formula & system & theory & remark & result \\
\hline
bare Ge(100), with buckled dimers (p(2×2)) & surface Ge atom (bonded to 3 Ge, and to B of the adsorbate; 0.4 Å below the adsorbate-free surface's top heavy atom) beside reacted BCl3 (split into BCl2 (on Ge) and Cl (on Ge)), coverage 0.78 per nm² & PBEsol ΔSCF on r²SCAN+rVV10 geometries & its lab check passed, but had no case like this; a 3p hole stands in for the 3d one; other products may be lower & Ge 3d5/2 binding energy (referenced to the vacuum level of the adsorbate-free surface, calibrated to one measured line) 33.83 eV; Ge 3d5/2 core-level shift with respect to the substrate line 0.01 eV \\
(100)-oriented Si₀.₅Ge₀.₅ in the 2×1 dimer reconstruction with one chemisorbed H at every dimer atom & surface Ge atom (bonded to H, 2 Ge and Si; level with the surface's top heavy atom) & r²SCAN ΔSCF on r²SCAN+rVV10 geometries & one random arrangement of the alloy; a 3p hole stands in for the 3d one & Ge 3d5/2 binding energy (referenced to the vacuum level, calibrated to one measured line) 33.85 eV; Ge 3d5/2 core-level shift with respect to the substrate line 0.22 eV; initial-state contribution to the Ge 3d5/2 core-level shift relative to the substrate peak 0.03 eV; relaxation contribution to the Ge 3d5/2 chemical shift with respect to the substrate peak 0.19 eV \\